Formula	Symmetry	System	Theory	Result
V3WC3	I-43m	-	r2SCAN	net magnetic moment 0.0 μB/atom
Li-Mg-Pd compound Li2MgPd2	R-3m	(11-20)-oriented surface	RPA, on RPBE's structures	adsorption energy of H in the RPA -0.54 eV; adsorption energy of CO in the RPA -0.90 eV; adsorption energy of H less that of CO in the RPA 0.37 eV